Computed values

With PBE+U, we obtain for AlFeO6Y2 in Fm-3m, #225 (at 5 GPa) a magnetization M of 0.50 μB per atom.